DFT results

Si: silicon with 2 Cu and 1 H added, and 1 Si removed, in charge state +1, structure 323e59 was studied in PBEsol, where its energy relative to the initial configuration equals -0.49 eV.